Computed values

At the r²SCAN level, UPt in Cmcm, No. 63 shows a bulk modulus of 116 GPa.
According to r²SCAN, Ca₂CuAg in Amm2, No. 38 has a bulk modulus of 39 GPa.
At the r²SCAN level, Lu2Mo3O12 in C2/c shows a bulk modulus of 85 GPa.
According to r²SCAN+rVV10, LiSbSe2 in C2/c has a bulk modulus of 27 GPa.
According to r²SCAN+rVV10, Th₄As₃Se in Pmmm, No. 47 has a bulk modulus of 108 GPa.
At the r²SCAN level, MoSBr in F4̄3m, No. 216 shows a bulk modulus of 58 GPa.
At the r²SCAN+rVV10 level, Bi2TeBr in R-3m shows a bulk modulus of 24 GPa.
According to r²SCAN, Ba₂Ca₄Co₆I₃ in P6̄m2, No. 187 has a bulk modulus of 44 GPa.
According to r²SCAN, stannite Cu2CdSnS4 in I-42m has a bulk modulus of 72 GPa.
At the r²SCAN level, Pt7Ag4 in C2/m shows a bulk modulus of 189 GPa.
According to r²SCAN+rVV10, Bi₂MoO₄(TeO₃)₂ in C2/c, No. 15 has a bulk modulus of 58 GPa.
At the r²SCAN+rVV10 level, Ag₃₂Sn₇OsSe₃₂ in Cm, No. 8 shows a bulk modulus of 40 GPa.